Simulation summary

transition-state theory on rev-vdW-DF2//r²SCAN+rVV10 predicts that the reaction SiH2Cl2(g) → SiHCl2* + H* (dissociative adsorption) at the two atoms of the upper terrace's last dimer (bare Si and bare Si) on otherwise H-covered Si(001)-2×1 with rebonded SB steps (4.73 nm² cell) (remark: r2SCAN+rVV10 missed its lab check on barriers) has a log rate (base 10, s⁻¹ per free site) with the gas at 1 Torr as the initial state, at 400 °C of 1.5, a log rate (base 10, s⁻¹ per free site) with the gas at 1 Torr as the initial state, at 600 °C of 1.5, a log rate (base 10, s⁻¹ per free site) with the gas at 1 Torr as the initial state, at 800 °C of 1.5, a log rate (base 10, s⁻¹ per free site) with the gas at 1 Torr as the initial state, at 1000 °C of 1.5, a log10 of the rate coefficient in s⁻¹ for crossing the barrier out of the adsorbed state at 400 °C of 9.9 and a log10 of the rate coefficient in s⁻¹ for crossing the barrier out of the adsorbed state at 600 °C of 10.2. transition-state theory on rev-vdW-DF2//r²SCAN+rVV10 gives the etch step (*O)3SiCl + H2O(g) → (*O)2SiCl(OH) + *OH (H2O breaking the Si-O back bond) on α-cristobalite SiO2(101) with 4.9 single silanols per nm² (1.63 nm² cell) (remark: r2SCAN+rVV10 missed its lab check on barriers; a higher saddle may lie on the way) a log10 of the rate of passage through the TS in s⁻¹ per free site from the gas-phase reactant at 1 Torr and 25 °C of -14.7, a log10 of the rate of passage through the TS in s⁻¹ per free site from the gas-phase reactant at 1 Torr and 250 °C of -7.5, a log10 of the rate of passage through the TS in s⁻¹ per free site from the gas-phase reactant at 1 Torr and 600 °C of -3.6, a common logarithm of the rate coefficient in s⁻¹ for crossing the barrier from the adsorbed state at 25 °C of -13.7, a common logarithm of the rate coefficient in s⁻¹ for crossing the barrier from the adsorbed state at 250 °C of -2.7 and a common logarithm of the rate coefficient in s⁻¹ for crossing the barrier from the adsorbed state at 600 °C of 3.1. transition-state theory on rev-vdW-DF2//r²SCAN+rVV10 predicts that the reaction GeH4(g) → GeH3* + H* (dissociative adsorption) at the two atoms of one dimer (bare Si and bare Si) on clean Si(001)-2×1, with one C atom in the nearest like top site that isn't bonded to the site (2.36 nm² cell) (remark: r2SCAN+rVV10 missed its lab check on barriers) has a log rate (base 10, s⁻¹ per free site) with the gas at 1 Torr as the initial state, at 400 °C of 3.1, a log rate (base 10, s⁻¹ per free site) with the gas at 1 Torr as the initial state, at 600 °C of 3.1, a log rate (base 10, s⁻¹ per free site) with the gas at 1 Torr as the initial state, at 800 °C of 3.1, a log rate (base 10, s⁻¹ per free site) with the gas at 1 Torr as the initial state, at 1000 °C of 3.2, a log10 of the rate coefficient in s⁻¹ for crossing the barrier out of the adsorbed state at 400 °C of 10.0 and a log10 of the rate coefficient in s⁻¹ for crossing the barrier out of the adsorbed state at 600 °C of 10.5. transition-state theory on rev-vdW-DF2//r²SCAN+rVV10 gives the reaction AsH3(g) → AsH2* + H* (dissociative adsorption) at the two atoms of one dimer (bare As and bare As) on clean GaAs(001)-c(4×4)β (the dimer is the middle one of its block, 1.28 nm² cell) (remark: r2SCAN+rVV10 missed its lab check on barriers) a log rate (base 10, s⁻¹ per free site) with the gas at 1 Torr as the initial state, at 400 °C of -6.8, a log rate (base 10, s⁻¹ per free site) with the gas at 1 Torr as the initial state, at 550 °C of -4.9, a log rate (base 10, s⁻¹ per free site) with the gas at 1 Torr as the initial state, at 700 °C of -3.6, a log10 of the rate coefficient in s⁻¹ for crossing the barrier out of the adsorbed state at 400 °C of 1.2 and a log10 of the rate coefficient in s⁻¹ for crossing the barrier out of the adsorbed state at 550 °C of 3.2.